Compound & Symmetry & Case & Functional & Remark & ΔE$_f$ [eV/atom] & observed \\
\hline
W$_2$Se$_3$Te & P3m1 & - & r2SCAN+rVV10 & - & -0.5 & - \\
CdGa2PbAs4 & I-42m & - & HSE06 & - & -0.2 & - \\
Mn$_4$C$_2$PSe & P-6m2 & - & r2SCAN+rVV10 & doubtful: it includes the strain energy of another functional's geometry & -0.2 & - \\
CsYbSe$_2$ & P6$_3$/mmc & - & PET-OMat-S (machine-learned potential) & - & -1.7 & - \\
TaW$_7$ & P4/mmm & - & HSE06 & doubtful: it includes the strain energy of another functional's geometry & -0.1 & - \\
RbIBr$_2$ & R-3m & - & HSE06 & - & -1.1 & - \\
BaSrLi$_2$Sb$_2$ & P-3m1 & - & SCAN & doubtful: it includes the strain energy of another functional's geometry & -1.1 & - \\
CoCu$_4$Al$_2$ & I4mm & - & optB86b-vdW & doubtful: it includes the strain energy of another functional's geometry & 0.1 & - \\
CoFe$_7$ & Fm-3m & - & MS1 & doubtful: the run may have ended in a false, metastable or unconverged electronic or spin state & 0.0 & - \\
GeSi$_8$C$_3$ & P3m1 & - & mBEEF & - & 0.3 & - \\
ZnIn$_3$AsTe$_4$ & P1 & P1 order with 44% unlike pairs & HSE06 & - & -0.5 & - \\
Pb$_4$Hg$_4$S$_7$Se & P3m1 & - & r2SCAN & - & -0.3 & - \\
Sr$_2$GeO$_4$ & Ama2 & - & MACE-MPA-0 (machine-learned potential) & - & -2.6 & - \\
C$_2$H$_9$N$_4$O$_4$P & Cc & - & PBEsol+D3 & doubtful: it includes the strain energy of another functional's geometry & -0.9 & - \\
LiHF$_2$ & R-3m & - & r2SCAN & - & -2.5 & formation enthalpy = -945.3 kJ/mol (298 K) \\
CrPt$_4$ & P-1 & - & PET-OMat-S (machine-learned potential) & - & -0.2 & - \\
Y$_2$Al$_3$BN$_6$ & R3 & - & SCAN+rVV10 & doubtful: it includes the strain energy of another functional's geometry & -1.5 & - \\
Ga2S2Te & Immm & - & WC & - & -0.4 & - \\
Zr2N2Te & P63/mmc & - & r2SCAN & - & -1.7 & - \\
Ti$_2$VPt & Ama2 & - & r2SCAN+rVV10 & - & -0.6 & - \\
B2 MgLa & Pm-3m & - & HSE06 & - & -0.2 & formation enthalpy = -17.991 kJ/mol (298 K) \\
LaCuGa & P6$_3$/mmc & - & PBEsol & - & -0.4 & - \\
AgAlPbSe$_4$ & I-4 & - & PBEsol & - & -0.3 & - \\
AlIn$_3$Ge$_4$O$_{14}$ & R-3m & - & MACE-MPA-0 (machine-learned potential) & - & -1.8 & - \\
NaBiTi2O6 & C2/m & - & optPBE-vdW & - & -2.6 & - \\
NaBiW$_2$S$_8$ & C2/m & - & HSE06 & - & -0.4 & - \\
Cr$_2$CuN & Pmmn & - & PBEsol & - & -0.2 & - \\
K$_2$InSbI$_6$ & R3 & - & PBEsol & - & -1.0 & - \\
CrFe$_2$Ru & P4mm & - & LDA & not the ground state; doubtful: it includes the strain energy of another functional's geometry & 0.1 & - \\
Cd$_2$SeTe & P4/nmm & - & rev-vdW-DF2 & - & -0.4 & - \\
BaZnGa$_2$Cd & I-4m2 & - & r2SCAN & - & -0.4 & - \\
Cs$_2$AuBi & Cmcm & - & WC & - & -0.5 & - \\